Computed values

GaInSiTeSe in P3m1 by hybrid DFT (HSE06) -> theoretical band gap 1.30 eV